| crystal | case | functional | remark | calculated largest E<sub>g</sub> near the Fermi energy [eV] | calculated energy gap between occupied and unoccupied states [eV] | total spin moment per cell [μB] | maximum local spin moment [μB] |
|---|---|---|---|---|---|---|---|
| orthorhombic potassium metaniobate | neutral antisite Nb on the K sublattice, 30 atoms per supercell | HSE06 | doubtful: the moment doesn't fit the electron count, so bands are partly filled on this k-mesh | 2.196 | 0.000 | 1.25 | 0.628 |